Calculated properties

| Formula | Space group | System | Theory | Remark | Result |
|---|---|---|---|---|---|
| hexagonal Ti$_2$AlC | P6$_3$/mmc, No. 194 | V_Ti–B complex, 3-fold C-coordinated B, relative to the defect-free host, chemical potentials of α-rhombohedral B and pure Ti | PBEsol on rescaled r²SCAN geometries | not checked against measurements | solution energy without ZPE correction 3.84 eV |
| organosilicate glass (SiCOH) with CH3/Si = 1 (Si$_{22}$C$_{22}$O$_{33}$H$_{66}$ model) | - | one CO2 molecule, lowest-energy interstitial site of one cell, centre 2.13 Å from the nearest pristine host atom, shortest contact with the host C···H 2.56 Å | r²SCAN on r²SCAN+rVV10 geometries | not checked against measurements; the glass is a bond-switching model | solution energy E$_{sol}$ (gas-phase reference, negative = bound) -0.13 eV |
| Ti2N | P42/mnm | interstitial Mn | RPBE on r²SCAN geometries | not checked against measurements | impurity formation energy of Mn with μ_Mn = E$_{bulk}$(Mn) 3.74 eV |
| NiSi | Pnma | He trapped at a vacancy of Si, He next to 6 Ni and 4 Si, including the vacancy's formation, He taken from He gas, removed Si referred to the pure element | r²SCAN+rVV10 on rescaled r²SCAN geometries | not checked against measurements | solution energy without ZPE correction 3.26 eV; zero-point-corrected dissolution energy (zero-point term from r²SCAN) 3.34 eV |
| cubic Ta | Im$\bar{3}$m, No. 229 | F bound to a monovacancy, F coordination: 5 Ta, incl. E$_f$(vacancy), F source: HF, H$_2$ released | PBEsol on rescaled r²SCAN geometries | not checked against measurements | solution energy without ZPE correction 2.60 eV; zero-point-corrected dissolution energy (zero-point term from r²SCAN) 2.53 eV |
| Hg atom inserted into amorphous Pd$_{78}$Cu$_6$Si$_{16}$ | - | starting positions at the largest voids, after relaxation, mean over sites | PBEsol on r²SCAN geometries | not checked against measurements; a learned potential made the glass | solution energy with bulk mercury as the reference state 0.29 eV; E$_{sol}$ at the saddle point of the easiest hop, referenced to bulk Hg 1.08 eV |
| amorphous phase of Al$_2$SiO$_5$ | - | one H2O molecule, lowest-energy interstitial site of one cell, centre 2.09 Å from the nearest pristine host atom, shortest contact with the host H···O 1.47 Å | PBE0-D3(BJ) on r²SCAN+rVV10 geometries | not checked against measurements; a learned potential made the glass; bonds of the glass change; for the intact gas, which may also react with the glass | solution energy E$_{sol}$ (gas-phase reference, negative = bound) -0.91 eV |
| an extra Mo atom in amorphous Al2O3 | - | charge +4, Fermi level at mid-gap, mean over cells' lowest sites | PBEsol on r²SCAN geometries | not checked against measurements; a learned potential made the glass; this method may prefer other sites | solution energy with bulk molybdenum as the reference state 3.28 eV; solution energy (atomic Mo reference) -3.84 eV |
| TaSi2 | P6222 | Ti on Si's site | optB86b-vdW on r²SCAN geometries | not checked against measurements | Ti impurity formation energy, referenced to bulk Ti and bulk Si 0.84 eV |
| a-SiO$_2$ after densification | - | one He atom, lowest-energy interstitial site of one cell, centre 2.86 Å from the nearest pristine host atom, shortest contact with the host He···O 2.87 Å | PBE0-D3(BJ) on r²SCAN+rVV10 geometries | not checked against measurements; the glass is a bond-switching model | solution energy E$_{sol}$ (gas-phase reference, negative = bound) -0.03 eV |
| Ir atom inserted into amorphous Ru$_{37}$Ta$_{37}$N$_{26}$ | - | starting positions at the largest voids, after relaxation, mean over sites | PBEsol on r²SCAN geometries | not checked against measurements; a learned potential made the glass | solution energy with bulk iridium as the reference state 0.93 eV |
| Ir | Fm-3m | interstitial Br, most stable site, Br next to 4 Ir, Br taken from HBr with release of H2 | PBEsol on rescaled r²SCAN geometries | not checked against measurements; the small cell strains the interstitial, raising its energy | solution energy without ZPE correction 11.49 eV; zero-point-corrected dissolution energy (zero-point term from r²SCAN) 11.53 eV |
| a-SiO$_2$ with OH:Si = 1:6 (Si$_{36}$O$_{75}$H$_6$ cell) | - | one NH3 molecule, lowest-energy interstitial site of one cell, centre 2.52 Å from the nearest pristine host atom, shortest contact with the host N···H 1.65 Å | rev-vdW-DF2 on r²SCAN+rVV10 geometries | not checked against measurements; the glass is a bond-switching model | solution energy E$_{sol}$ (gas-phase reference, negative = bound) -0.71 eV |
| Co atom inserted into amorphous Si$_3$N$_4$ | - | charge state +1, E$_F$ at midgap, averaged over the lowest-energy site of each cell | HSE06 on r²SCAN geometries | not checked against measurements; a learned potential made the glass; the guest binds to a flaw of the glass in some cells | solution energy (atomic Co reference) -2.57 eV |
| hexagonal Ru | P6$_3$/mmc, No. 194 | interstitial boron, preferred site, B with 6 Ru nearest neighbors, B$_2$H$_6$ as B source and H$_2$ as by-product | DFT-r2SCAN | this method missed its lab check on heats of solution | solution energy without ZPE correction 1.09 eV; heat of solution with zero-point correction 0.78 eV |
| Ba dissolved interstitially in a-SiCN:H with 39% H | - | charge state +2, E$_F$ at midgap, averaged over the lowest-energy site of each cell | HSE06 on r²SCAN geometries | not checked against measurements; the glass is a bond-switching model; the glass settled further in some cells | solution energy (atomic Ba reference) -2.15 eV |
| W | Pm-3n | O trapped at a vacancy, the lowest of the inequivalent W sites, O next to 4 W, including the vacancy's formation, O taken from O2 gas | PBEsol on rescaled r²SCAN geometries | not checked against measurements | solution energy without ZPE correction 1.58 eV; zero-point-corrected dissolution energy (zero-point term from r²SCAN) 1.60 eV |
| trigonal Ta$_2$N | P$\bar{3}$1m, No. 162 | V_Ta–F complex, F neighboring 3 Ta and 3 N, vacancy creation included, reference states: F$_2$(g) for added F, elemental tantalum for removed Ta | RPBE on rescaled r²SCAN geometries | not checked against measurements | solution energy without ZPE correction -0.05 eV; zero-point-corrected dissolution energy (zero-point term from r²SCAN) -0.01 eV |
| orthorhombic TiSi$_2$ | Fddd, No. 70 | interstitial hydrogen, lowest-energy site, H referenced to gas-phase H$_2$ | r²SCAN+rVV10 on rescaled r²SCAN geometries | not checked against measurements | solution energy without ZPE correction 0.51 eV; zero-point-corrected dissolution energy (zero-point term from r²SCAN) 0.58 eV |
| Ru atom inserted into amorphous Y$_2$Si$_2$O$_7$ | - | charge state -1, E$_F$ at midgap, averaged over the lowest-energy site of each cell | HSE06 on r²SCAN geometries | not checked against measurements; a learned potential made the glass | solution energy (atomic Ru reference) -0.52 eV |
| amorphous phase of TiO$_2$ | - | one Ne atom, lowest-energy interstitial site of one cell, centre 2.43 Å from the nearest pristine host atom, shortest contact with the host Ne···O 2.56 Å | r²SCAN+rVV10 | not checked against measurements; a learned potential made the glass | solution energy E$_{sol}$ (gas-phase reference, negative = bound) 0.11 eV; ZPE correction to the solution energy 0.03 eV |
| hexagonal Ti$_5$Si$_3$ | P6$_3$/mcm, No. 193 | interstitial aluminum | PBEsol on r²SCAN geometries | not checked against measurements; it pushes an atom of Si off its site | impurity formation energy of Al with μ_Al = E$_{bulk}$(Al) 0.87 eV |
| Si$_{36}$F$_8$O$_{68}$ model of FSG (SiOF) containing 7 atom % F | - | one triplet O2 molecule, most stable site in a single supercell, center 3 Å from the nearest unperturbed host atom, shortest guest–host distance d(O–O) = 3.08 Å | rev-vdW-DF2 on r²SCAN+rVV10 geometries | not checked against measurements; the glass is a bond-switching model; the search can miss sites where the gas takes an electron or reacts | solution energy E$_{sol}$ (gas-phase reference, negative = bound) -0.22 eV |
| orthorhombic TiSi | Pnma, No. 62 | interstitial nitrogen, most favorable position, N surrounded by 4 Ti and 2 Si atoms, with respect to N in gaseous N$_2$ | DFT-r2SCAN | not checked against measurements | solution energy without ZPE correction 0.55 eV; heat of solution with zero-point correction 0.55 eV |
| cubic NiAl | Pm$\bar{3}$m, No. 221 | substitutional germanium on the nickel site | PBEsol on r²SCAN geometries | not checked against measurements | Ge impurity formation energy, referenced to bulk Ge and bulk Ni 2.27 eV |
| amorphous hydrogenated silicon nitride (SiN:H) with 20 atomic percent hydrogen (simulation cell Si$_{44}$N$_{62}$H$_{26}$) | - | one N2 molecule, lowest-energy interstitial site of one cell, centre 3.15 Å from the nearest pristine host atom, shortest contact with the host N···H 2.59 Å | rev-vdW-DF2 on r²SCAN+rVV10 geometries | not checked against measurements; the glass is a bond-switching model; for the intact gas, which may also react with the glass | solution energy E$_{sol}$ (gas-phase reference, negative = bound) -0.39 eV |
| trigonal W$_2$C | P$\bar{3}$1m, No. 162 | substitutional nickel on the carbon site, lowest-energy inequivalent site | optB86b-vdW on r²SCAN geometries | not checked against measurements | Ni impurity formation energy, referenced to bulk Ni and diamond 3.52 eV |
| cubic Mo$_3$Si | Pm$\bar{3}$n, No. 223 | V_Mo–O complex, O coordination: 1 Si + 2 Mo, vacancy E$_f$ included, O ref.: H$_2$O with H$_2$ evolved, Mo ref.: pure element | PBEsol on rescaled r²SCAN geometries | not checked against measurements | solution energy without ZPE correction 3.41 eV; zero-point-corrected dissolution energy (zero-point term from r²SCAN) 3.19 eV |
| Co atom inserted into amorphous SiO$_2$ | - | total cell charge 0, mean over cells of the lowest-energy site | HSE06 on r²SCAN geometries | not checked against measurements; a learned potential made the glass | solution energy (atomic Co reference) -0.63 eV |
| MoN | Pnma | interstitial Si | PBEsol on r²SCAN geometries | not checked against measurements; the perfect host can distort, which makes this less sure | impurity formation energy of Si with μ_Si = E$_{bulk}$(Si) 6.23 eV |
| cubic TaC | Fm$\bar{3}$m, No. 225 | V_Ta–O complex, O-Ta coordination number 5, off-lattice host C, incl. vacancy formation, μ_O from H$_2$O with H$_2$ as product, μ_Ta from the pure element | RPBE on rescaled r²SCAN geometries | not checked against measurements | solution energy without ZPE correction 5.17 eV; zero-point-corrected dissolution energy (zero-point term from r²SCAN) 4.94 eV |
| amorphous sp²-bonded BN | - | one Xe atom, at one cell's lowest site, centred 3.09 Å from the nearest atom of the undisturbed glass, closest contact Xe to B 3.20 Å | rev-vdW-DF2 on r²SCAN+rVV10 geometries | not checked against measurements; the glass is a bond-switching model | solution energy E$_{sol}$ (gas-phase reference, negative = bound) -0.17 eV |